DFT results

formula; case; theory; remark; share of the conduction band edge on Ce [%]; spin splitting of the conduction band edge (minority minus majority) [eV]
MgZnO2 (Pmc2₁) containing 6.6×10²⁰ cm⁻³ Ce dopants on Mg sites (Ce occupancy of 3.12% of the Mg sites); neutral dopants arranged periodically in an ordered alloy, fixed undoped r2SCAN cell, without spin-orbit interaction; r2SCAN; not checked against measurements; 2.3; 0.010